DFT results

Formula; Space group; Case; measured; Method; Remark; Result
Ti₄S₃Se₄Te; P3m1, no. 156; -; -; GFN1-xTB (tight binding); doubtful: it relaxed to a cell whose proportions differ from the given one's by over 8%; volume 18.5 Å^3/atom
Mo₂Nb; P-3m1, no. 164; -; -; PBEsol; -; lowest Γ-point phonon frequency excluding acoustic modes (imaginary reported as negative) 203.9 cm-1
Lu₂Si₂O₇; Fd-3m, no. 227; -; -; MS2; -; average electron effective mass 1.18 mₑ
Al₂O₃; R3m, no. 160; uniaxially strained by -1.2% along [0001]; -; PBEsol; -; average lateral strain 0.208 %
B2 TiPt; Pm-3m; -; -; r2SCAN; -; heat of formation -0.85 eV per atom
TaNb5C6; P-6; on the lattice of TaNb5N6; -; r2SCAN; -; DOS near E_F (about ±0.4 eV) 0.539 states/eV per atom
ZrHf₃O₈; Pmm2, no. 25; under 2 GPa pressure; -; PBEsol; -; volume 10.9 Å^3/atom
Al₄SeS₃; Pm, no. 6; -; -; SevenNet-l3i5 (machine-learned potential); doubtful: it relaxed to a cell whose proportions differ from the given one's by over 8%; volume 24.2 Å^3/atom
Fe3Co5; Pmm2; -; -; PBE; -; "DOS near E_F (about ±0.2 eV) 0.879 states/eV per atom; spin polarisation in the vicinity of the Fermi level -66.49 %; maximum local spin moment 2.722 Bohr magnetons"
Sb2Te3; -; sheet; -; PBEsol; -; "unit-cell parameter a 4.227 Å; average distance from each atom to its closest neighbor 3.005 Å; vertical height h between the lowest and highest atoms 7.333 Å"
Au₄Cr; I4/m, no. 87; under uniaxial strain of +1% in the [100] direction, other dimensions fixed; -; MACE-MPA-0 (machine-learned potential); -; "elastic strain energy 0.900 meV per atom; uniaxial stress σ (positive in tension) 1.615 GPa"
Ti₈C₅; R-3m, no. 166; biaxially strained by +1.5% in the (0001) plane; unstrained Ti8C5 (trigonal ordered, R-3m): a = 6.115, c = 14.9 Å; PBEsol; -; "unit-cell parameter a 6.166 Å; cell length c 14.61 Å; crystal density 4.589 g/cc; average distance from each atom to its closest neighbor 2.109 Å; minimum distance from Ti to its nearest neighbors 2.097 Å; maximum first-shell Ti–neighbour separation r_max 2.167 Å"
Ni₄CoSi₁₀; Immm, no. 71; uniaxially strained by +2% along [001]; -; MACE-MPA-0 (machine-learned potential); -; "elastic strain energy 2.618 meV per atom; uniaxial stress σ (positive in tension) 3.125 GPa"
Cu3Al2S6; R3; -; -; r2SCAN; -; "crystal density 3.428 g/cc; average distance from each atom to its closest neighbor 2.228 Å; unit-cell parameter a 6.349 Å; cell length c 18.19 Å; average distance from the Cu site to its 4 nearest neighbors 2.257 Å"
ZnMg₅S₆; C2/m, no. 12; -; -; PBEsol; -; computed band gap 1.81 eV
Zn₂BeS₂Se; P3m1, no. 156; -; -; r2SCAN; -; hole effective mass (harmonic mean over directions) 0.395 mₑ
HfWCTi; R3m, no. 160; -; -; PBEsol; -; volume 14.8 Å^3/atom
NiO; P42/mmc; -; NiO (fcc, Fm-3m): density 6.72 g/cm³; PBEsol; -; "unit-cell parameter a 2.783 Å; cell length c 4.961 Å; crystal density 6.458 g/cc; average distance from each atom to its closest neighbor 1.864 Å"
SnS₂; -; ultrathin sheet; -; PBEsol; without LO-TO splitting; highest optical phonon frequency at Γ 357 cm-1
In₂SbAs; I-42d, no. 122; -; -; PET-OMat-S (machine-learned potential); -; volume 32.9 Å^3/atom
wurtzite AlSb; -; -; AlSb (zincblende, F-43m): smallest direct gap 2.3 eV (295 K, critical point E0, electroreflectance); GW (G0W0 from LDA); -; computed lowest direct bandgap 1.286 eV
cubic WO₃; -; -; WO3 (P21/c): band gap 2.8 eV (approximate); HSE06@PBE; -; computed band gap 2.17 eV
CuCsI₃; P6₃/mmc, no. 194; -; -; MACE-MPA-0 (machine-learned potential); without LO-TO splitting; highest optical phonon frequency at Γ 105 cm-1
CsCl-type AlRh; -; -; -; PBEsol; -; volume 13.1 Å^3/atom
K4Cl3Br; Pmmm; +2.4% biaxial strain in the (010) plane; -; LAK; -; hole effective mass (harmonic mean over directions) 1.066 mₑ
W2MoSi6; C222; +1.5% biaxial strain in the (100) plane, other dimensions held; -; PBEsol; -; "average distance from each atom to its closest neighbor 2.587 Å; minimum distance from Mo to its nearest neighbors 2.594 Å; maximum first-shell Mo–neighbour separation r_max 2.713 Å"
Na₆SiS; P-6m2, no. 187; -; -; PBE; doubtful: it includes the strain energy of another functional's geometry; heat of formation -0.27 eV per atom
alpha-BiI; -; -; -; r2SCAN+D3(BJ); -; "unit-cell parameter a 14.69 Å; lattice parameter b 4.377 Å; cell length c 20.29 Å; crystal density 6.852 g/cc; average distance from each atom to its closest neighbor 3.081 Å; conventional unit cell angle β 93.31 deg"
hexagonal La₂O₃; P-3m1, no. 164; [1-100]–[11-20] shear strain: +6.75%; La2O3 (C-form, Ia-3): optical gap 5.6 eV (film, onset of strong absorption, UV absorption edge); PBE; -; computed lowest direct bandgap 3.971 eV
HfZrS3Se; P3m1; +2% uniaxial strain along [0001]; -; PBE+D3(BJ); -; "hole effective mass (harmonic mean over directions) 0.291 mₑ; elastic strain energy 0.985 meV per atom; uniaxial stress σ (positive in tension) 0.757 GPa"
Ga₃InAs₂Sb₂; Pm, no. 6; biaxially strained by -1% in the (001) plane; -; PBEsol; -; "unit-cell parameter a 6.877 Å; lattice parameter b 4.190 Å; cell length c 7.372 Å; crystal density 5.608 g/cc; average distance from each atom to its closest neighbor 2.515 Å; minimum distance from Sb to its nearest neighbors 2.609 Å"
LaGe₂TaO₆; C2/m, no. 12; -; -; PBEsol; -; average electron effective mass 0.54 mₑ